Computed values

| Compound | System | Method | Total spin-up minus spin-down population of the Mg atoms [electrons] | Total spin-up minus spin-down population of the O atoms [electrons] | Total spin-up minus spin-down population of the Os atoms [electrons] |
|---|---|---|---|---|---|
| periclase (magnesium monoxide) | osmium on the magnesium site (Os(Mg)), charge +1, spin 1/2, about D4h symmetry | HSE | 0.01 | 0.21 | 0.78 |